- HgMgI4 [P21/m], V_I^× (site 3 of 4), supercell of 24 atoms: PBE+D3 (remark: doubtful) net spin moment of the cell 0.000 μB, largest spin moment on one atom 0.000 μB
- ZnMg2O3 [P-3m1], Ga_Zn, substituted fraction x = 1/4: r2SCAN+rVV10 (remark: doubtful) net spin moment of the cell 0.122 μB, largest spin moment on one atom 0.051 μB
- GeSi5N8 [Pm], V_N^× (site 8 of 8), supercell of 28 atoms: r²SCAN (remark: doubtful: the k-mesh, or the interpolation on it, may be too coarse) net spin moment of the cell 0.499 μB
- BiNbLi2O6 [R3], Sn_Bi, substituted fraction x = 1/4: PBEsol net spin moment of the cell 0.993 μB, largest spin moment on one atom 0.086 μB
- Al3GaN4 [Cm], V_N^× (site 6 of 8), supercell of 32 atoms: PBE (remark: doubtful) net spin moment of the cell 0.125 μB, largest spin moment on one atom 0.023 μB
- W4SeTe7 [P3m1], V_W^× (site 4 of 4), supercell of 36 atoms: rVV10 (remark: doubtful) net spin moment of the cell 0.133 μB, largest spin moment on one atom 0.023 μB
- Mo2SSe3 [P3m1], P substituting for S (site 2 of 2), 1 in 6: PBE+D3(BJ) (remark: doubtful) net spin moment of the cell 0.318 μB, largest spin moment on one atom 0.046 μB
- Ti3GeO8 [P2/m], V_Ti^× (site 2 of 2), supercell of 48 atoms: r²SCAN (remark: doubtful: the moment doesn't fit the electron count, so bands are partly filled on this k-mesh) net spin moment of the cell 2.584 μB, largest spin moment on one atom 0.187 μB
- cobalt aluminate [Fd-3m], V_Co^×, supercell of 28 atoms: LDA (remark: doubtful: the moment doesn't fit the electron count, so bands are partly filled on this k-mesh) net spin moment of the cell 3.126 μB, largest spin moment on one atom 2.741 μB
- 3C-aluminum nitride, N_i^×, supercell of 54 atoms: LDA net spin moment of the cell 1 μB, largest spin moment on one atom 0.595 μB
- GaIn3Se3S [P3m1], Hg_Ga, substituted fraction x = 1/4: LDA (remark: doubtful) net spin moment of the cell 0.000 μB, largest spin moment on one atom 0.000 μB
- strontium pyrotantalate [Fd-3m], V_O^× (next to 4 Sr), supercell of 44 atoms: PBE (remark: doubtful: the moment doesn't fit the electron count, so bands are partly filled on this k-mesh) net spin moment of the cell 1.778 μB, largest spin moment on one atom 0.053 μB
- half-Heusler titanium cobalt antimonide, Ti_Sb^×, supercell of 24 atoms: PBEsol (remark: doubtful) net spin moment of the cell 0.997 μB
- MgTaNbO6 [P42nm], neutral O vacancy (site 2 of 3), 36-atom cell: PBEsol (remark: doubtful: the moment doesn't fit the electron count, so bands are partly filled on this k-mesh) net spin moment of the cell 0.744 μB, largest spin moment on one atom 0.153 μB
- carbon dioxide [P3121], Ga_C, substituted fraction x = 1/9: PW91 net spin moment of the cell 0.994 μB, largest spin moment on one atom 0.131 μB
- CeOS [P3m1], neutral S vacancy (site 3 of 3), 36-atom cell: PBEsol net spin moment of the cell 2 μB, largest spin moment on one atom 0.411 μB
- AlGa2P3 [P3m1], Cu_i^×, supercell of 24 atoms: HSEsol (remark: doubtful) net spin moment of the cell 0.500 μB, largest spin moment on one atom 0.017 μB
- PbNa6O5 [I4mm], Cd_Na (4-fold site), x_Cd = 16.7%: PBE (remark: doubtful) net spin moment of the cell 0.352 μB, largest spin moment on one atom 0.061 μB
- aluminum arsenide [I-4m2], V_Al^×, 32-atom supercell at -1% (001) epitaxial strain: PBEsol (remark: doubtful) net spin moment of the cell 0.480 μB, largest spin moment on one atom 0.033 μB
- zinc-blende magnesium selenide, Fe_Mg, substituted fraction x = 1/27: PBE net spin moment of the cell 4 μB, largest spin moment on one atom 3.481 μB
- MgZn4O5 [Imm2], neutral Zn vacancy (site 2 of 2), 30-atom cell: LAK net spin moment of the cell 2 μB, largest spin moment on one atom 0.304 μB
- yttrium nitride [P63/mmc], Si_N, substituted fraction x = 1/24: AM05 (remark: doubtful: the moment doesn't fit the electron count, so bands are partly filled on this k-mesh) net spin moment of the cell 0.750 μB, largest spin moment on one atom 0.376 μB
- In5P3As2 [Cm], neutral P vacancy (site 2 of 2), 30-atom cell: r²SCAN (remark: doubtful: the moment doesn't fit the electron count, so bands are partly filled on this k-mesh) net spin moment of the cell 0.681 μB, largest spin moment on one atom 0.126 μB
- Zn2MgTe3 [P3m1], V_Zn^× (site 4 of 4), supercell of 36 atoms: PBEsol (remark: doubtful) net spin moment of the cell 0.008 μB